GGA-PBEsol run on rhombohedral Pb2HfZrO6 (R3m), neutral Hf on the Pb site (Hf(Pb)) (site 1 of 2), 30-atom supercell, elemental reference states (remark: doubtful) finished: formation energy E_f = 0.56 eV
PBEsol+D3 run on SbBr3 (C2/m), Te substituting for Br (site 2 of 2), 1 in 24 (remark: doubtful: it includes the strain energy of another functional's geometry) finished: substitutional energy = 2.32 eV
GGA-PBE run on MgZn3O4 (Cm), Mn substituting for Zn (site 2 of 3), 1 in 12 finished: net spin magnetic moment per cell = 4.969 Bohr magnetons, largest atomic spin magnetic moment = 3.844 Bohr magnetons
GGA-PBEsol run on tetragonal Mn2Sb (dimanganese antimonide) (P4/nmm), (100) surface plane, 7.7 Å thin film (remark: not the ground state) finished: magnetic moment per atom = 1.90 μB/atom
GGA-PBEsol run on P (phosphorus), sheet, biaxially strained in-plane by +0.8% finished: E_vac − E_CBM = 4.16 eV
r2SCAN+rVV10 run on hexagonal TaWS2Se2 (P-6m2), Sb-for-Se substitution (Sb(Se)), substitution level 1/8 (remark: doubtful: it includes the strain energy of another functional's geometry) finished: substitutional energy = 2.29 eV
PET-OMat-S (machine-learned potential) run on cubic BaPtAs(001), 6.8 Å thin film finished: specific surface energy = 0.56 J m-2
GGA-PBE run on Ta3VO10 (Pm), N substituting for O (site 2 of 10), 10% N finished: net spin magnetic moment per cell = 1 Bohr magnetons, largest atomic spin magnetic moment = 0.569 Bohr magnetons